Q: What does r2SCAN give for Ti₄TaIr₅ (P4/mmm)?
A: The ε1 at 633 nm is 16 and the optical dielectric constant (imaginary part, 633 nm) is 27.

Task: estimate the r2SCAN result for Sr₂CoAuN (P4/mmm).
Answer: ε1 at 633 nm 1.7 and optical dielectric constant (imaginary part, 633 nm) 8.2

Q: What does r2SCAN give for LaMg₃Ge₂ (C2/m)?
A: The ε1 at 633 nm is 5.3 and the optical dielectric constant (imaginary part, 633 nm) is 20.

Q: What does r2SCAN give for RhAu₈ (I4/mmm)?
A: The ε1 at 633 nm is -12 and the optical dielectric constant (imaginary part, 633 nm) is 15.